Calculated properties

1. amorphous mixed oxide of indium, gallium and zinc in the atomic proportions 1:3:2, O atom (neighbours Ga at 1.84 Å (which has 4 O), Ga at 1.85 Å (4 O), Zn at 1.97 Å (4 O)), defect-free, melt-quenched sample 2, broadened by 1 eV, energy scale aligned to the experimental peak of ZnO: r2SCAN with a full core hole (remark: not checked against measurements; a learned potential made the glass) peak absorption cross section at the oxygen K edge (1st peak out of 2) 1.42 Mb, O K-edge XAS peak cross-section (peak 2 of 2) 0.88 Mb
2. amorphous mixed oxide of indium, gallium and zinc in the atomic proportions 5:1:6, O atom (neighbours Ga at 1.89 Å (which has 4 O), Zn at 2.04 Å (4 O), In at 2.13 Å (6 O), In at 2.44 Å (6 O)), defect-free, melt-quenched sample 1, broadened by 1 eV, energy scale aligned to the experimental peak of ZnO: r2SCAN with half a core hole (remark: not checked against measurements; a learned potential made the glass) peak absorption cross section at the oxygen K edge (1st peak out of 2) 1.02 Mb, O K-edge XAS peak cross-section (peak 2 of 2) 1.10 Mb
3. amorphous InGaZnO4 (cooled at 3 K/ps), O atom (neighbours Zn at 1.89 Å (which has 4 O), In at 2.04 Å (6 O), In at 2.04 Å (5 O)), defect-free, quenched sample 1, 1 eV broadening, energy scale calibrated to ZnO's measured peak: r2SCAN with a full core hole (remark: not checked against measurements; a learned potential made the glass) peak absorption cross section at the oxygen K edge (1st peak out of 4) 0.80 Mb, O K-edge XAS peak cross-section (peak 2 of 4) 0.86 Mb, O K-edge XANES peak cross-section (peak 3 of 4) 0.74 Mb, O K-edge XAS intensity at the top of peak 4 of 4 (as a cross section) 0.35 Mb
4. amorphous In-Ga-Zn oxide (In:Ga:Zn = 10:1:1), O atom (neighbours In at 2.04 Å (which has 5 O), In at 2.14 Å (6 O), In at 2.17 Å (6 O)), defect-free, quenched sample 3, rearranged to a lower form, 1 eV broadening, energy scale calibrated to ZnO's measured peak: LAK with a full core hole on r2SCAN geometries (remark: not checked against measurements; a learned potential made the glass) peak absorption cross section at the oxygen K edge (1st peak out of 3) 1.06 Mb, O K-edge XAS peak cross-section (peak 2 of 3) 0.74 Mb, O K-edge XANES peak cross-section (peak 3 of 3) 0.69 Mb
5. amorphous In2O3 (a-In2O3), O atom (neighbours In at 2.04 Å (which has 4 O), In at 2.08 Å (6 O), In at 2.15 Å (5 O); 2.31 Å from the defect) at an O vacancy (charge 0; the missing O was bonded to 4 In; nearest metals In at 1.8 Å, In at 2.0 Å, In at 2.6 Å, In at 3.0 Å and In at 3.7 Å), broadening = 1 eV, energy calibrated to expt. ZnO peak: LAK with a full core hole on r2SCAN geometries (remark: not checked against measurements; a learned potential made the glass; it may ionize in a larger cell) peak absorption cross section at the oxygen K edge (1st peak out of 4) 0.81 Mb, O K-edge XAS peak cross-section (peak 2 of 4) 0.75 Mb, O K-edge XANES peak cross-section (peak 3 of 4) 0.72 Mb, O K-edge XAS intensity at the top of peak 4 of 4 (as a cross section) 0.59 Mb
6. amorphous mixed oxide of indium, gallium and zinc in the atomic proportions 1:1:2, O atom (of a hydroxyl; neighbours Zn at 1.93 Å (which has 4 O), Zn at 2.05 Å (5 O), Zn at 2.06 Å (4 O); H at 0.984 Å; 0.98 Å from the defect) at interstitial H (charge +1; as a hydroxyl; nearest metals Zn at 2.3 Å, Zn at 2.6 Å, Zn at 2.6 Å, In at 2.7 Å and In at 2.8 Å), broadening = 1 eV, energy calibrated to expt. ZnO peak: r2SCAN with a full core hole (remark: not checked against measurements; a learned potential made the glass) O K-edge peak absorption cross section (single peak) 1.34 Mb
7. amorphous mixed oxide of indium, gallium and zinc in the atomic proportions 1:1:4, O atom (neighbours Ga at 1.81 Å (which has 4 O), Zn at 1.94 Å (4 O), Ga at 1.98 Å (4 O); 2.94 Å from the defect) at an O vacancy (charge 0; the missing O was bonded to 1 In, 1 Ga and 2 Zn; nearest metals Ga at 1.6 Å, Zn at 1.7 Å, In at 2.4 Å, Zn at 2.6 Å and Zn at 3.3 Å), broadening = 1 eV, energy calibrated to expt. ZnO peak: r2SCAN with half a core hole (remark: not checked against measurements; a learned potential made the glass) peak absorption cross section at the oxygen K edge (1st peak out of 3) 0.67 Mb, O K-edge XAS peak cross-section (peak 2 of 3) 1.28 Mb, O K-edge XANES peak cross-section (peak 3 of 3) 0.45 Mb
8. amorphous In-Ga-Zn oxide (In:Ga:Zn = 4:2:3), O atom (neighbours Ga at 1.82 Å (which has 4 O), Zn at 2.04 Å (3 O), In at 2.10 Å (5 O); 2.38 Å from the defect) at an O vacancy (charge +2; the missing O was bonded to 2 In, 1 Ga and 1 Zn; nearest metals Zn at 1.8 Å, Ga at 2.5 Å, In at 2.6 Å, In at 2.7 Å and Zn at 3.5 Å), 1 eV broadening, energy scale calibrated to ZnO's measured peak: r2SCAN with a full core hole (remark: not checked against measurements; a learned potential made the glass; the structure isn't a minimum in HSE06) peak absorption cross section at the oxygen K edge (1st peak out of 3) 0.98 Mb, O K-edge XAS peak cross-section (peak 2 of 3) 0.87 Mb, O K-edge XANES peak cross-section (peak 3 of 3) 0.52 Mb
9. amorphous mixed oxide of indium, gallium and zinc in the atomic proportions 4:1:1, O atom (neighbours Zn at 1.99 Å (which has 4 O), Ga at 2.10 Å (6 O), In at 2.16 Å (6 O), In at 2.23 Å (5 O)), defect-free, melt-quenched sample 4, broadened by 1 eV, energy scale aligned to the experimental peak of ZnO: r2SCAN with a full core hole (remark: not checked against measurements; a learned potential made the glass) peak absorption cross section at the oxygen K edge (1st peak out of 2) 1.03 Mb, O K-edge XAS peak cross-section (peak 2 of 2) 0.73 Mb
10. amorphous mixed oxide of indium, gallium and zinc in the atomic proportions 5:1:3, O atom (neighbours In at 2.06 Å (which has 6 O), In at 2.07 Å (5 O), In at 2.08 Å (5 O)), defect-free, melt-quenched sample 3, broadened by 1 eV, energy scale aligned to the experimental peak of ZnO: LAK with a full core hole on r2SCAN geometries (remark: not checked against measurements; a learned potential made the glass) peak absorption cross section at the oxygen K edge (1st peak out of 4) 0.72 Mb, O K-edge XAS peak cross-section (peak 2 of 4) 0.88 Mb, O K-edge XANES peak cross-section (peak 3 of 4) 0.86 Mb, O K-edge XAS intensity at the top of peak 4 of 4 (as a cross section) 0.64 Mb
11. amorphous InZnO_x (In/Zn = 1/3), O atom (neighbours Zn at 1.93 Å (which has 4 O), Zn at 1.94 Å (4 O), Zn at 2.05 Å (4 O), In at 2.26 Å (5 O)), defect-free, melt-quenched sample 1, broadened by 1 eV, energy scale aligned to the experimental peak of ZnO: LAK with a full core hole on r2SCAN geometries (remark: not checked against measurements; a learned potential made the glass) peak absorption cross section at the oxygen K edge (1st peak out of 4) 1.03 Mb, O K-edge XAS peak cross-section (peak 2 of 4) 0.91 Mb, O K-edge XANES peak cross-section (peak 3 of 4) 0.40 Mb, O K-edge XAS intensity at the top of peak 4 of 4 (as a cross section) 0.55 Mb
12. amorphous mixed oxide of indium, gallium and zinc in the atomic proportions 2:1:2, O atom (neighbours Zn at 1.90 Å (which has 4 O), Zn at 2.05 Å (4 O), In at 2.14 Å (6 O); 2.98 Å from the defect) at an O vacancy (charge +2; the missing O was bonded to 1 In, 1 Ga and 1 Zn; nearest metals Zn at 2.3 Å, Ga at 2.7 Å, In at 3.0 Å, In at 3.1 Å and Ga at 3.4 Å), broadening = 1 eV, energy calibrated to expt. ZnO peak: r2SCAN with a full core hole (remark: not checked against measurements; a learned potential made the glass) peak absorption cross section at the oxygen K edge (1st peak out of 4) 0.95 Mb, O K-edge XAS peak cross-section (peak 2 of 4) 0.89 Mb, O K-edge XANES peak cross-section (peak 3 of 4) 0.79 Mb, O K-edge XAS intensity at the top of peak 4 of 4 (as a cross section) 0.40 Mb
13. amorphous mixed oxide of indium, gallium and zinc in the atomic proportions 3:1:1, O atom (neighbours In at 2.10 Å (which has 5 O), In at 2.16 Å (4 O), In at 2.26 Å (6 O), In at 2.45 Å (6 O); 2.27 Å from the defect) at an O vacancy (charge +2; the missing O was bonded to 3 In; nearest metals In at 2.1 Å, In at 2.2 Å, In at 2.3 Å, In at 3.2 Å and In at 3.3 Å), broadening = 1 eV, energy calibrated to expt. ZnO peak: r2SCAN with half a core hole (remark: not checked against measurements; a learned potential made the glass) peak absorption cross section at the oxygen K edge (1st peak out of 3) 1.05 Mb, O K-edge XAS peak cross-section (peak 2 of 3) 0.71 Mb, O K-edge XANES peak cross-section (peak 3 of 3) 0.69 Mb
14. amorphous mixed oxide of indium, gallium and zinc in the atomic proportions 1:2:1, O atom (of a hydroxyl; neighbours Zn at 1.99 Å (which has 4 O), Zn at 2.03 Å (4 O), Zn at 2.09 Å (4 O); H at 0.967 Å; 0.97 Å from the defect) at interstitial H (charge +1; as a hydroxyl; nearest metals Zn at 2.5 Å, Zn at 2.5 Å, Zn at 2.5 Å, Ga at 3.2 Å and Ga at 3.2 Å), broadening = 1 eV, energy calibrated to expt. ZnO peak: r2SCAN with half a core hole (remark: not checked against measurements; a learned potential made the glass) peak absorption cross section at the oxygen K edge (1st peak out of 2) 1.44 Mb, O K-edge XAS peak cross-section (peak 2 of 2) 0.70 Mb
15. amorphous In-Ga-Zn oxide (In:Ga:Zn = 3:1:2), O atom (neighbours Ga at 1.87 Å (which has 4 O), Ga at 1.97 Å (5 O), Zn at 2.00 Å (4 O), In at 2.63 Å (6 O)), defect-free, quenched sample 4, 1 eV broadening, energy scale calibrated to ZnO's measured peak: r2SCAN with half a core hole (remark: not checked against measurements; a learned potential made the glass) peak absorption cross section at the oxygen K edge (1st peak out of 2) 1.03 Mb, O K-edge XAS peak cross-section (peak 2 of 2) 1.13 Mb
16. amorphous InGaO_x (In/Ga = 1/1), O atom (neighbours Ga at 1.89 Å (which has 4 O), Ga at 2.09 Å (5 O), In at 2.16 Å (6 O), In at 2.21 Å (5 O)), defect-free, melt-quenched sample 3, broadened by 1 eV, energy scale aligned to the experimental peak of ZnO: r2SCAN with half a core hole (remark: not checked against measurements; a learned potential made the glass) peak absorption cross section at the oxygen K edge (1st peak out of 4) 0.87 Mb, O K-edge XAS peak cross-section (peak 2 of 4) 0.94 Mb, O K-edge XANES peak cross-section (peak 3 of 4) 1.11 Mb, O K-edge XAS intensity at the top of peak 4 of 4 (as a cross section) 0.44 Mb